ZnBeTe₂ [I4̄2d, #122] by r2SCAN and r2SCAN+rVV10 (remark: signs depend on the cell's orientation) → purely electronic Pockels coefficient r63 -1.83 pm/V, purely electronic Pockels coefficient r41 -1.87 pm/V
TlNbOBr₄ [C2, #5] by HSE06 + SOC → intrinsic carrier concentration at 900 K 3.5e+15 cm^-3
CaWO4 [I41/a] by r²SCAN → average Ca vibrational frequency ω_av 204 cm⁻¹, average W vibrational frequency ω_av 192 cm⁻¹, average O vibrational frequency ω_av 464 cm⁻¹
Ag2InAlO4 [P-3m1], at 600 K by r²SCAN → a-axis phonon thermal conductivity κ_ph 6.5 W/mK, lattice thermal conductivity along [010] 6.5 W/mK, lattice thermal conductivity along the c axis 7.6 W/mK